formula; system; method; remark; total energy minus that of the polar form [meV per 8-atom cell]
two-dimensional NbOBr₂ monolayer with the NbOI₂-type lattice; at ε_biax = -1%, form with oppositely displaced metals (two per cell), constrained to the polar-phase lattice; r2SCAN meta-GGA; not checked against measurements; 5.05
an NbOI2-type monolayer of ZrOI2; in a form with no polar shift, on the polar form's lattice; r²SCAN+rVV10; "not checked against measurements; it has no polar well"; 0.0